According to r²SCAN with HSE06 band edges, Fe$_{\mathrm{i}}$ in disilicon dinitride oxide [Cmc2$_1$, no. 36] (in the growth that favours it most, with chemical potentials relative to the elements of 0 eV for Fe) (remark: a lower state may be missing; not checked against measurements) has a formation energy (charge +1, Fermi level at VBM) of 0.14 eV, a formation energy (charge 0, Fermi level at VBM) of 4.81 eV, a formation energy (charge -1, Fermi level at VBM) of 9.29 eV, a formation energy (charge -2, Fermi level at VBM) of 14.77 eV and a defect formation energy at mid-gap of 3.45 eV.
According to r²SCAN with HSE06 band edges, Bi on Pb's site in Pb2ZrTiO6 [R3m] (on the 3a site with 9 O neighbours at a mean 2.77 Å, in the growth that favours it most, with chemical potentials relative to the elements of 0 eV for Bi and -0.34 eV for Pb) (remark: a lower state may be missing; not checked against measurements) has a formation energy (charge +1, Fermi level at VBM) of -1.89 eV, a formation energy (charge -1, Fermi level at VBM) of 4.93 eV and a defect formation energy at mid-gap of 0.05 eV.